Computed values

## HfTi$_2$AlB (space group P4/mmm), cell parameters taken from HfTi$_2$InB
DFT (r2SCAN) results
remark: without LO-TO splitting
top zone-centre optical mode: 673 cm^-1

## BaTiAs$_2$O$_8$ (space group P-3)
hybrid DFT (HSE06) results
crystal density: 4.358 g cm⁻³
mean NN distance: 1.812 angstrom
lattice constant a: 5.141 angstrom
Ti-site bond length averaged over the 6 nearest neighbours: 1.934 angstrom

## Ag3PO4 (space group P-3m1), +1% uniaxial strain along [11-20]
DFT (r2SCAN) results
strain energy per atom: 0.290 meV/atom
uniaxial normal stress (compression negative): 0.675 GPa

## Mg$_3$Pd$_2$PtGa$_3$ (space group P-62m)
AM05 results
remark: doubtful: it relaxed to a cell whose proportions differ from the given one's by over 8%
DOS within ~0.2 eV of E$_F$: 0.400 states/eV per atom